amorphous SiO₂ surface with an OH density of 4.1 nm⁻², reaction O-H* + Ru(tmm)(CO)3 → O-Ru(CO)3(tmm·H)* (Ru(tmm)(CO)3 = tricarbonyl(trimethylenemethane)ruthenium) at a full inhibitor layer of benzotriazole (bound by benzotriazole + OH* → C6H4N3* + H2O; 2.1 per nm²), less one molecule per cell,, 1.45 nm² cell by ωB97M-V//r2SCAN+rVV10 (remark: not checked against measurements; a lower path may exist; one patch of a glass that a learned potential made; the reference layer relaxed to a lower form; the slab has a lower form) → TS energy relative to separated reactants 0.95 eV, E_TS − E_IS, with the adsorbed state as initial state (IS) 1.74 eV, transition-state energy difference between the inhibited and uninhibited surfaces (inhibited − uninhibited, each at its best site) 0.82 eV
amorphous Al₂O₃ surface with an OH density of 7.2 nm⁻², reaction [C4H12NSi]* + Mo(CO)6 → [C4H12NSi]Mo(CO)5* + CO at a full inhibitor layer of bis(dimethylamino)dimethylsilane (bound by SiMe2(NMe2)2 + H* → SiC4H12N* + C2H7N; 1.8 per nm²), 1.11 nm² cell by optB88-vdW//r2SCAN+rVV10 (remark: not checked against measurements; an unconfirmed saddle; one patch of a glass that a learned potential made; the slab has a lower form) → TS energy relative to separated reactants 1.20 eV, E_TS − E_IS, with the adsorbed state as initial state (IS) 1.91 eV
bare Cu(111) surface, reaction Hf(NMe2)4 → C8H23HfN4* + H* (by C-H scission; Hf(NMe2)4 = tetrakis(dimethylamido)hafnium) at a full inhibitor layer of CF3COOH (bound by CF3COOH → C2O2F3* + ½ H2; 6.1 per nm²), less one molecule per cell,, 1.48 nm² cell by r2SCAN+rVV10 (remark: not checked against measurements) → TS energy relative to separated reactants -0.65 eV, E_TS − E_IS, with the adsorbed state as initial state (IS) 0.55 eV, reaction energy to the adsorbed products, relative to the separated reactants -1.55 eV
amorphous HfO₂ surface with an OH density of 6.7 nm⁻², reaction O-H* + HfCpCl3 → O-Hf(C5H5)Cl2* + HCl (HfCpCl3 = trichloro(cyclopentadienyl)hafnium) at a full inhibitor layer of (dimethylamino)trimethylsilane (bound by SiMe3(NMe2) + H* → SiC3H9* + C2H7N; 2.5 per nm²), 1.19 nm² cell by rev-vdW-DF2//r2SCAN+rVV10 (remark: not checked against measurements; from a constrained structure, not a true saddle; one patch of a glass that a learned potential made) → TS energy relative to separated reactants 0.96 eV, E_TS − E_IS, with the adsorbed state as initial state (IS) 1.60 eV, transition-state energy difference between the inhibited and uninhibited surfaces (inhibited − uninhibited, each at its best site) 1.92 eV
bare Ru(0001) surface, reaction Hf(MeCp)2Me(OMe) → C14H19HfO* + H* (by C-H scission; Hf(MeCp)2Me(OMe) = methoxo(methyl)bis(methylcyclopentadienyl)hafnium) at a full inhibitor layer of butanal (bound by butanal → C4H7O* + ½ H2; 3.8 per nm²), 1.57 nm² cell by optB88-vdW//r2SCAN+rVV10 (remark: not checked against measurements; the inhibitors move aside, over an unknown barrier) → TS energy relative to separated reactants 0.78 eV, E_TS − E_IS, with the adsorbed state as initial state (IS) 1.80 eV, transition-state energy difference between the inhibited and uninhibited surfaces (inhibited − uninhibited, each at its best site) 2.35 eV
amorphous-phase InGaZnO₄, reaction In-O + H2O → In-OH + H-O of one molecule with one In-O bond, at one 2.13 Å bond picked for a low transition state, with the attacked In bonded to 5 O, and the leaving O to 1 Ga and 2 In at angles of 94° and 120° to the bond by rev-vdW-DF2 on r2SCAN+rVV10 geometries (remark: barely checked against measurements; a learned potential made the glass; probably about 0.2 eV too low, to judge by coupled cluster on molecules; the search is unsure in glasses with a metal; the attacked bond doesn't fully break) → TS energy (relative to the isolated molecule and bare glass) 0.33 eV
bare W(110), reaction Ru(EtCp)2 → Ru(EtCp)* + EtCp* (Ru(EtCp)2 = bis(ethylcyclopentadienyl)ruthenium) at a full inhibitor layer of butanal (bound by butanal → C4H7O* + ½ H2; 4.0 per nm²), 1.48 nm² cell by r2SCAN+rVV10 (remark: not checked against measurements; from a constrained structure, not a true saddle; the inhibitors move aside, over an unknown barrier) → TS energy relative to separated reactants 5.09 eV, E_TS − E_IS, with the adsorbed state as initial state (IS) 5.77 eV, transition-state energy difference between the inhibited and uninhibited surfaces (inhibited − uninhibited, each at its best site) 8.50 eV
amorphous Ta₂O₅ surface with an OH density of 4.7 nm⁻², reaction O-[C5H13O2Si]* + HfCl4 → O-HfCl3* + [C5H13O2Si]Cl at a full inhibitor layer of trimethoxy(propyl)silane (bound by Si(nPr)(OMe)3 + H* → SiC5H13O2* + CH4O; 1.6 per nm²), less one molecule per cell,, 1.27 nm² cell by ωB97M-V//r2SCAN+rVV10 (remark: not checked against measurements; one patch of a glass that a learned potential made; the slab has a lower form) → TS energy relative to separated reactants 0.38 eV, E_TS − E_IS, with the adsorbed state as initial state (IS) 2.32 eV, reaction energy to the adsorbed products, relative to the separated reactants -1.16 eV, ΔE_rxn (separated reactants → separated products) 0.05 eV
amorphous-phase Na₂Si₂O₅, reaction Na-O + H2O → Na-OH + H-O of one molecule with one Na-O bond, at one 2.33 Å bond picked as typical, with the attacked Na bonded to 5 O, and the leaving O to 1 Si and 3 Na at angles of 94°, 101° and 113° to the bond by PBE0-D3(BJ) on r2SCAN+rVV10 geometries (remark: barely checked against measurements; a learned potential made the glass; other bonds change too; probably about 0.2 eV too low, to judge by coupled cluster on molecules; the search is unsure in glasses with a metal; the attacked bond doesn't fully break) → TS energy (relative to the isolated molecule and bare glass) 0.65 eV, activation energy relative to the molecule's lowest-energy state next to the bond 1.46 eV
bare Pt(111), reaction MoF6 → MoF5* + F*, 1.07 nm² cell by RPBE//r2SCAN+rVV10 (remark: r2SCAN+rVV10 missed its lab check on barriers; a higher saddle may lie on the way; its electronic state is in doubt) → TS energy relative to separated reactants 1.90 eV
amorphous Si4O5N2, reaction Si-N + NH3 → Si-NH2 + H-N of one molecule with one Si-N bond, at one 1.71 Å bond picked as typical, with the attacked Si bonded to 1 O and 3 N, and the leaving N to 3 Si at angles of 113° and 119° to the bond by r2SCAN+rVV10 (remark: barely checked against measurements; a learned potential made the glass; probably about 0.2 eV too low, to judge by coupled cluster on molecules; the attacked bond doesn't fully break) → TS energy (relative to the isolated molecule and bare glass) 2.01 eV
amorphous Si₃N₄ film surface with NH₂ and NH site densities of 4.3 and 4.3 nm⁻², respectively, reaction [C2H3O2]* + HfI4 → I* + [C2H3O2]HfI3 at a full inhibitor layer of acetic acid (bound by AcOH + NH2* → C2H3O2* + NH3; 4.3 per nm²), less one molecule per cell,, 1.16 nm² cell by r2SCAN+rVV10 (remark: not checked against measurements; its edge-sharing tetrahedra may be unusually reactive; one patch of a glass that a learned potential made; the slab has a lower form) → TS energy relative to separated reactants 0.74 eV, E_TS − E_IS, with the adsorbed state as initial state (IS) 2.58 eV, reaction energy to the adsorbed products, relative to the separated reactants -0.79 eV, ΔE_rxn (separated reactants → separated products) 0.12 eV
TiN(111), with a full layer of O in the places of the next N, and H on one O in three, reaction O-H* + RuO4 → O* and (RuO4·H)*, 0.93 nm² cell by r2SCAN+rVV10 (remark: this method missed its lab check on barriers) → TS energy relative to separated reactants -3.49 eV
bare C54-TiSi2(001), reaction Hf(NEtMe)4 → C12H31HfN4* + H* (by C-H scission, with further changes of bonds; Hf(NEtMe)4 = tetrakis(ethylmethylamido)hafnium), 1.57 nm² cell by optB88-vdW//r2SCAN+rVV10 (remark: r2SCAN+rVV10 missed its lab check on barriers; other bonds change too; the slab has a lower form) → TS energy relative to separated reactants -2.00 eV
wurtzite-type CoO(0001) surface with a bridging OH coverage of 5.7 nm⁻² (model of the native oxide of Co), reaction MoO2Cl2 → MoO2Cl* + Cl*, 1.40 nm² cell by r2SCAN+rVV10 (remark: this method missed its lab check on barriers; other bonds change too) → TS energy relative to separated reactants -2.48 eV
fluorinated silicate glass (SiOF) containing 7 at.% F (Si₃₆F₈O₆₈ cell), reaction Si-F + HF → Si-F + HF of one molecule with one Si-F bond, at one 1.58 Å bond picked for a low transition state, with the attacked Si bonded to F at 1.58, O at 1.60, O at 1.61 and O at 1.61 Å, and the leaving F to Si at 1.58 Å, the 2nd of 2 such by rev-vdW-DF2 on r2SCAN+rVV10 geometries (remark: barely checked against measurements; the glass is a bond-switching model; probably about 0.2 eV too low, to judge by coupled cluster on molecules) → TS energy (relative to the isolated molecule and bare glass) 1.03 eV, activation energy relative to the molecule's lowest-energy state next to the bond 1.41 eV
bare Mo(110) surface, reaction Mo(cht)(CO)3 → Mo(cht)(CO)2* + CO* (Mo(cht)(CO)3 = tricarbonyl(cycloheptatriene)molybdenum) at a full inhibitor layer of aniline (bound by aniline → C6H6N* + ½ H2; 2.6 per nm²), less one molecule per cell,, 1.54 nm² cell by optB88-vdW//r2SCAN+rVV10 (remark: not checked against measurements; a spectator ligand has slipped on or left its metal; an unconfirmed saddle) → TS energy relative to separated reactants -3.39 eV, E_TS − E_IS, with the adsorbed state as initial state (IS) 1.15 eV, transition-state energy difference between the inhibited and uninhibited surfaces (inhibited − uninhibited, each at its best site) 1.25 eV
Cu₂O(100) with bridging OH at an areal density of 5.6/nm², standing in for copper's native oxide, reaction HfCl4 → HfCl3* + Cl* at a full inhibitor layer of ethanol (bound by EtOH + OH* → C2H5O* + H2O; 5.6 per nm²), less one molecule per cell,, 1.43 nm² cell by r2SCAN+rVV10 (remark: not checked against measurements; a higher saddle may lie on the way) → TS energy relative to separated reactants -0.91 eV, E_TS − E_IS, with the adsorbed state as initial state (IS) 0.10 eV, transition-state energy difference between the inhibited and uninhibited surfaces (inhibited − uninhibited, each at its best site) 0.32 eV
(0001)-oriented wurtzite ZnO with a hydroxyl-terminated surface carrying 5.6 bridged OH groups/nm², reaction HfCl4 → HfCl3* + Cl*, 1.08 nm² cell by rev-vdW-DF2//r2SCAN+rVV10 (remark: r2SCAN+rVV10 missed its lab check on barriers; the polar slab has an unscreened field) → TS energy relative to separated reactants -2.87 eV
bare Co(0001) surface, reaction [C5H7O2]* + CoCp2 → C5H5* + [C5H7O2]Co(C5H5)* (CoCp2 = bis(cyclopentadienyl)cobalt) at a full inhibitor layer of acetylacetone (enol) (bound by Hacac → C5H7O2* + ½ H2; 2.7 per nm²), 1.47 nm² cell by rev-vdW-DF2//r2SCAN+rVV10 (remark: not checked against measurements; a structure isn't fully relaxed; from a constrained structure, not a true saddle) → TS energy relative to separated reactants 3.14 eV, E_TS − E_IS, with the adsorbed state as initial state (IS) 3.73 eV
native oxide of molybdenum, modeled as amorphous MoO₃ with 4.1 OH per nm², reaction O-H* + HfCl4 → O-HfCl3* + HCl at a full inhibitor layer of (dimethylamino)trimethylsilane (bound by SiMe3(NMe2) + H* → SiC3H9* + C2H7N; 2.7 per nm²), less one molecule per cell,, 1.46 nm² cell by optB88-vdW//r2SCAN+rVV10 (remark: not checked against measurements; a surface atom is drawn up, over an unknown barrier; an unconfirmed saddle; one patch of a glass that a learned potential made) → TS energy relative to separated reactants -0.67 eV, E_TS − E_IS, with the adsorbed state as initial state (IS) 0.61 eV, transition-state energy difference between the inhibited and uninhibited surfaces (inhibited − uninhibited, each at its best site) -0.01 eV
hydroxylated monoclinic ZrO₂ (-111) surface with a bridging OH density of 4.5 nm⁻², reaction O-H* + Hf(NMe2)4 → O-Hf(NMe2)3* + HNMe2 (Hf(NMe2)4 = tetrakis(dimethylamido)hafnium) at a full inhibitor layer of butanethiol (bound by BuSH + OH* → C4H9S* + H2O; 3.0 per nm²), less one molecule per cell,, 1.33 nm² cell by rev-vdW-DF2//r2SCAN+rVV10 (remark: not checked against measurements; an unconfirmed saddle) → TS energy relative to separated reactants -0.33 eV, E_TS − E_IS, with the adsorbed state as initial state (IS) 0.75 eV, transition-state energy difference between the inhibited and uninhibited surfaces (inhibited − uninhibited, each at its best site) 1.55 eV